First-principles data

adsorbate-free GaN(10-10), reaction N2H4(g) → N2H3* + H* (dissociative adsorption; N2H3 goes to the Ga atom and H to the N atom) at two bonded surface atoms (bare Ga and bare N), in-plane supercell area 1.32 nm² | RPBE//r2SCAN+rVV10 (remark: not checked against measurements) | E_ads of the unreacted molecule (negative = bound) -1.23 eV | reaction energy relative to the separated reactants -2.16 eV
a-SiO2 with a surface OH coverage of 4.1 per nm², reaction O-H* + RuCpEt(CO)2 → O-Ru(C5H5)(CO)2* + C2H6 (RuCpEt(CO)2 = dicarbonyl(cyclopentadienyl)(ethyl)ruthenium) at a full inhibitor layer of (dimethylamino)trimethylsilane (bound by SiMe3(NMe2) + H* → SiC3H9* + C2H7N; 2.8 per nm²), in-plane cell area 1.45 nm² | ωB97M-V//r2SCAN+rVV10 (remark: not checked against measurements; from a constrained structure, not a true saddle; one patch of a glass that a learned potential made; the slab has a lower form) | ΔE‡ relative to the separated reactants 2.95 eV | transition-state energy relative to the adsorbed state 3.66 eV | TS energy on the inhibited surface relative to that on the uninhibited surface, each at its best site 2.89 eV
bare W(110), reaction Mo(NtBu)2(NMe2)2 → Mo(NtBu)(NMe2)2* + NtBu* (Mo(NtBu)2(NMe2)2 = bis(tert-butylimido)bis(dimethylamido)molybdenum) at a full inhibitor layer of acetylacetone (enol) (bound by Hacac → C5H7O2* + ½ H2; 2.7 per nm²), 1.48 nm² cell, gas at 10 Pa | transition-state theory on optB88-vdW//r2SCAN+rVV10 (remark: not checked against measurements; from a constrained structure, not a true saddle; with estimated vibrations) | log10 of the forward rate constant from the adsorbed state (s⁻¹) at 250 °C -72.4
[NiBr(H2O)5]⁺(aq), S = 1 state in an octahedral environment | ωB97M-V/SMD//B3LYP-D4 with no outer waters | WBI(Ni–Br) 0.29 | lowest Wiberg index between nickel and an aqua ligand 0.14 | largest Ni–O(water) Wiberg bond index 0.16